Crystal, Symmetry, Case, Method, Mean Bi 4f7/2 BE (with core hole) [eV], ΔEB of Bi 4f7/2 (max − min over sites) [eV]
monoclinic Al1 Bi4 Cs4 Ga1, P21/m, element: Bi, "r2SCAN, with a core hole", 156.06, 0.29